Computed values

Calculations on gaseous Ti(OH)3 with PBE0-D3(BJ) yield a Ti-O internuclear separation (center-ligand) of 1.805 Å, a central Ti atomic charge from intrinsic atomic orbitals of 1.33 e and a q(Ti) of the central atom from Bader analysis of 1.96 e.

With RPBE//r2SCAN+rVV10, we obtain for the removal of one surface atom as IrCl3(g) on Cl/Ir(111) with 5.2 Cl atoms nm⁻² adsorbed on the originally clean surface (surface area of 0.76 nm² per cell) (remark: not checked against measurements; an upper bound) an energy cost of removal at the easiest site found, with any ligands abstracted from the surface of 4.86 eV.